* surface-bound NH3 on the mixed Al/Ir-terminated (110) plane of IrAl, in-plane cell area 1.02 nm²: optB88-vdW//rev-vdW-DF2 (remark: not checked against measurements; lies above a mixture of thinner and denser layers in rev-vdW-DF2) integral adsorption energy per adsorbate at 6.8 nm⁻² (negative if bound) -0.36 eV
* layer of adsorbed CH3 on Si/Ti-terminated C54-phase TiSi2(131) (lattice parameters a < b < c), in-plane cell area 1.11 nm²: optB88-vdW//rev-vdW-DF2 (remark: not checked against measurements; the surface itself rearranges) integral adsorption energy per adsorbate at 10.0 nm⁻² (negative if bound) -1.93 eV, integral adsorption energy per adsorbate at 10.9 nm⁻² (negative if bound) -1.78 eV
* an adlayer of CO on Rh(111), 1.01 nm² cell: optB88-vdW//rev-vdW-DF2 integral adsorption energy per adsorbate at 12.9 nm⁻² (negative if bound) -1.70 eV, integral adsorption energy per adsorbate at 15.9 nm⁻² (negative if bound) -1.32 eV
* adlayer of iPr-dad on Co(0001), 1.33 nm² cell, iPr-dad: 1,4-diisopropyl-1,4-diazabutadiene: rev-vdW-DF2 (remark: not checked against measurements; a forced packing, past saturation) integral adsorption energy per adsorbate at 3.0 nm⁻² (negative if bound) -0.55 eV
* adlayer of vtms on Cu(111), 1.41 nm² cell, vtms: vinyltrimethylsilane, SiC5H12: rev-vdW-DF2 (remark: not checked against measurements) integral adsorption energy per adsorbate at 0.7 nm⁻² (negative if bound) -0.63 eV, integral adsorption energy per adsorbate at 1.4 nm⁻² (negative if bound) -0.64 eV, integral adsorption energy per adsorbate at 2.1 nm⁻² (negative if bound) -0.65 eV
* an adlayer of CH3 on Si-terminated tetragonal WSi2(112), 1.24 nm² cell: r2SCAN+rVV10//rev-vdW-DF2 (remark: not checked against measurements; the surface itself rearranges; at best metastable in rev-vdW-DF2) integral adsorption energy per adsorbate at 11.3 nm⁻² (negative if bound) -1.70 eV
* AlF adlayer on the Al-terminated Al3Ta(110) surface, in-plane cell area 1.4 nm²: RPBE//rev-vdW-DF2 (remark: not checked against measurements; at best metastable in rev-vdW-DF2; lies above a mixture of thinner and denser layers in rev-vdW-DF2) integral adsorption energy per adsorbate at 6.5 nm⁻² (negative if bound) -1.47 eV
* surface-bound NO on the mixed Hf/N-terminated (100) plane of HfN, in-plane cell area 1.03 nm²: r2SCAN+rVV10//rev-vdW-DF2 (remark: not checked against measurements; the surface itself rearranges) integral adsorption energy per adsorbate at 5.8 nm⁻² (negative if bound) -3.11 eV
* PF3* on Ir(111), in-plane cell area 1.03 nm²: RPBE//rev-vdW-DF2 integral adsorption energy per adsorbate at 6.8 nm⁻² (negative if bound) -0.11 eV
* layer of adsorbed C6H6 on Mo/Si-terminated tetragonal MoSi2(110), in-plane cell area 1.25 nm²: optB88-vdW//rev-vdW-DF2 (remark: not checked against measurements) integral adsorption energy per adsorbate at 0.8 nm⁻² (negative if bound) -0.82 eV, integral adsorption energy per adsorbate at 1.6 nm⁻² (negative if bound) -0.82 eV, integral adsorption energy per adsorbate at 2.4 nm⁻² (negative if bound) -0.80 eV, integral adsorption energy per adsorbate at 3.2 nm⁻² (negative if bound) -0.77 eV
* adlayer of vtms on Al-terminated θ-CuAl2(001), 1.83 nm² cell, vtms: vinyltrimethylsilane, SiC5H12: r2SCAN+rVV10//rev-vdW-DF2 (remark: not checked against measurements) integral adsorption energy per adsorbate at 0.5 nm⁻² (negative if bound) -1.66 eV, integral adsorption energy per adsorbate at 1.1 nm⁻² (negative if bound) -1.71 eV, integral adsorption energy per adsorbate at 1.6 nm⁻² (negative if bound) -1.73 eV, integral adsorption energy per adsorbate at 2.2 nm⁻² (negative if bound) -1.73 eV, integral adsorption energy per adsorbate at 2.7 nm⁻² (negative if bound) -1.70 eV
* NO* on Mo(110), in-plane cell area 1.12 nm²: r2SCAN+rVV10//rev-vdW-DF2 (remark: lies above a mixture of thinner and denser layers in rev-vdW-DF2) integral adsorption energy per adsorbate at 16.0 nm⁻² (negative if bound) -2.35 eV
* NH3* on Ru(10-15), in-plane cell area 1.35 nm²: r2SCAN+rVV10//rev-vdW-DF2 (remark: the program warned about an electronic state) integral adsorption energy per adsorbate at 7.4 nm⁻² (negative if bound) -0.89 eV
* an adlayer of NO on Si-terminated NiSi2(111), 1.15 nm² cell: rev-vdW-DF2 (remark: not checked against measurements; the surface itself rearranges; lies above a mixture of thinner and denser layers in rev-vdW-DF2) integral adsorption energy per adsorbate at 3.5 nm⁻² (negative if bound) -1.79 eV, integral adsorption energy per adsorbate at 5.2 nm⁻² (negative if bound) -2.00 eV
* NO adlayer on the Si-terminated CoSi2(111) surface, in-plane cell area 1.12 nm²: rev-vdW-DF2 (remark: not checked against measurements; at best metastable in rev-vdW-DF2; a forced packing, past saturation) integral adsorption energy per adsorbate at 12.6 nm⁻² (negative if bound) -1.21 eV
* adlayer of iPr-dad on Co/Si-terminated CoSi(100), 1.56 nm² cell, iPr-dad: 1,4-diisopropyl-1,4-diazabutadiene: RPBE//rev-vdW-DF2 (remark: not checked against measurements) integral adsorption energy per adsorbate at 0.6 nm⁻² (negative if bound) -0.52 eV, integral adsorption energy per adsorbate at 1.3 nm⁻² (negative if bound) -0.23 eV, integral adsorption energy per adsorbate at 1.9 nm⁻² (negative if bound) 0.28 eV, integral adsorption energy per adsorbate at 2.6 nm⁻² (negative if bound) 1.01 eV
* an adlayer of CO on Al/Ni-terminated NiAl(110), 0.94 nm² cell: rev-vdW-DF2 (remark: not checked against measurements) integral adsorption energy per adsorbate at 12.8 nm⁻² (negative if bound) -0.93 eV
* overlayer of C2H4 on Si-terminated MnP-type RhSi(011) (axes b < a < c), in-plane cell area 1.58 nm²: r2SCAN+rVV10//rev-vdW-DF2 (remark: not checked against measurements; lies above a mixture of thinner and denser layers in rev-vdW-DF2) integral adsorption energy per adsorbate at 1.9 nm⁻² (negative if bound) -1.15 eV, integral adsorption energy per adsorbate at 2.5 nm⁻² (negative if bound) -1.09 eV, integral adsorption energy per adsorbate at 3.8 nm⁻² (negative if bound) -1.09 eV
* adlayer of chd on Ru/Si-terminated CsCl-type RuSi(110), 1.7 nm² cell, chd: 1,3-cyclohexadiene: r2SCAN+rVV10//rev-vdW-DF2 (remark: not checked against measurements; a forced packing, past saturation) integral adsorption energy per adsorbate at 2.9 nm⁻² (negative if bound) -0.89 eV
* AlF adlayer on the Al-terminated Al3Ti(110) surface, in-plane cell area 1.4 nm²: rev-vdW-DF2 (remark: not checked against measurements; at best metastable in rev-vdW-DF2) integral adsorption energy per adsorbate at 10.7 nm⁻² (negative if bound) -1.85 eV, integral adsorption energy per adsorbate at 12.9 nm⁻² (negative if bound) -1.69 eV
* adlayer of dmbd on Al-terminated RuAl(100), 1.61 nm² cell, dmbd: 2,3-dimethylbutadiene: RPBE//rev-vdW-DF2 (remark: not checked against measurements) integral adsorption energy per adsorbate at 0.6 nm⁻² (negative if bound) -0.88 eV, integral adsorption energy per adsorbate at 1.2 nm⁻² (negative if bound) -0.86 eV, integral adsorption energy per adsorbate at 1.9 nm⁻² (negative if bound) -0.66 eV, integral adsorption energy per adsorbate at 2.5 nm⁻² (negative if bound) -0.39 eV
* CO(ads) on δ-Ni2Si(100), Ni termination, axes chosen so that b < a < c, in-plane cell area 1.05 nm²: rev-vdW-DF2 (remark: not checked against measurements) integral adsorption energy per adsorbate at 1.0 nm⁻² (negative if bound) -1.84 eV, integral adsorption energy per adsorbate at 3.8 nm⁻² (negative if bound) -1.88 eV, integral adsorption energy per adsorbate at 5.7 nm⁻² (negative if bound) -1.74 eV, integral adsorption energy per adsorbate at 7.6 nm⁻² (negative if bound) -1.67 eV, integral adsorption energy per adsorbate at 8.6 nm⁻² (negative if bound) -1.51 eV, integral adsorption energy per adsorbate at 9.6 nm⁻² (negative if bound) -1.39 eV
* NH3 adlayer on the Mo/N-terminated β-Mo2N(001) surface, in-plane cell area 1.08 nm²: rev-vdW-DF2 (remark: not checked against measurements) integral adsorption energy per adsorbate at 0.9 nm⁻² (negative if bound) -1.28 eV, integral adsorption energy per adsorbate at 3.7 nm⁻² (negative if bound) -1.15 eV, integral adsorption energy per adsorbate at 5.6 nm⁻² (negative if bound) -1.05 eV, integral adsorption energy per adsorbate at 7.4 nm⁻² (negative if bound) -0.94 eV, integral adsorption energy per adsorbate at 8.3 nm⁻² (negative if bound) -0.89 eV
* surface-bound N(CH3)3 on the mixed Al/Sc-terminated (111) plane of Al3Sc, in-plane cell area 1.16 nm²: r2SCAN+rVV10//rev-vdW-DF2 (remark: not checked against measurements) integral adsorption energy per adsorbate at 0.9 nm⁻² (negative if bound) -1.10 eV, integral adsorption energy per adsorbate at 1.7 nm⁻² (negative if bound) -1.03 eV, integral adsorption energy per adsorbate at 2.6 nm⁻² (negative if bound) -0.97 eV, integral adsorption energy per adsorbate at 3.4 nm⁻² (negative if bound) -0.93 eV
* surface-bound NO on the mixed Al/Co-terminated (110) plane of CoAl, in-plane cell area 0.91 nm²: r2SCAN+rVV10//rev-vdW-DF2 (remark: not checked against measurements; the slab's lower magnetic state isn't used) integral adsorption energy per adsorbate at 1.1 nm⁻² (negative if bound) -2.72 eV, integral adsorption energy per adsorbate at 4.4 nm⁻² (negative if bound) -2.81 eV, integral adsorption energy per adsorbate at 6.6 nm⁻² (negative if bound) -2.57 eV, integral adsorption energy per adsorbate at 15.4 nm⁻² (negative if bound) -1.73 eV, integral adsorption energy per adsorbate at 17.6 nm⁻² (negative if bound) -1.46 eV
* NO adlayer on the Si-terminated PtSi(011) surface (axes b < a < c), in-plane cell area 1.58 nm²: RPBE//rev-vdW-DF2 (remark: not checked against measurements; the surface itself rearranges) integral adsorption energy per adsorbate at 5.7 nm⁻² (negative if bound) -0.69 eV, integral adsorption energy per adsorbate at 6.3 nm⁻² (negative if bound) -0.64 eV
* CO adlayer on the Si-terminated TiSi(210) surface (b < c < a), in-plane cell area 0.97 nm²: RPBE//rev-vdW-DF2 (remark: not checked against measurements) integral adsorption energy per adsorbate at 1.0 nm⁻² (negative if bound) -0.77 eV, integral adsorption energy per adsorbate at 2.1 nm⁻² (negative if bound) -0.78 eV, integral adsorption energy per adsorbate at 4.1 nm⁻² (negative if bound) -0.87 eV, integral adsorption energy per adsorbate at 6.2 nm⁻² (negative if bound) -0.88 eV, integral adsorption energy per adsorbate at 8.2 nm⁻² (negative if bound) -0.81 eV, integral adsorption energy per adsorbate at 9.2 nm⁻² (negative if bound) -0.72 eV
* CO adlayer on the Si-terminated Mo5Si3(110) surface, in-plane cell area 1.01 nm²: r2SCAN+rVV10//rev-vdW-DF2 (remark: not checked against measurements) integral adsorption energy per adsorbate at 1.0 nm⁻² (negative if bound) -1.72 eV, integral adsorption energy per adsorbate at 4.0 nm⁻² (negative if bound) -1.55 eV, integral adsorption energy per adsorbate at 5.0 nm⁻² (negative if bound) -1.43 eV, integral adsorption energy per adsorbate at 6.0 nm⁻² (negative if bound) -1.34 eV, integral adsorption energy per adsorbate at 8.0 nm⁻² (negative if bound) -1.22 eV, integral adsorption energy per adsorbate at 9.9 nm⁻² (negative if bound) -1.08 eV